Simulation summary

crystal  case  functional  remark  E_seg,min (from a substitutional site in bulk NiSi2, negative if bound) [eV]
Cl substituting for Ni at the Σ3 (111)[1-10] symmetric tilt boundary in fluorite NiSi2  1 solute atom per 0.88 nm²  r2SCAN meta-GGA  not checked against measurements; the solute relaxes over 1 Å off that site  -2.88
S substituting for Ni at the metastable form of the coincidence interface of Si-terminated NiSi2(111) with O-terminated α-quartz SiO2(0001)  1 solute per 0.88 nm², 7:4 surface unit cell match, twist angle 19.1°, SiO2 strain 2.4% and 2.4%  DFT (PBEsol)  not checked against measurements; an idealized interface, with no sites tried inside the SiO2; the partner has distorted; the clean interface may be only metastable; the solute relaxes over 1 Å off that site  -3.58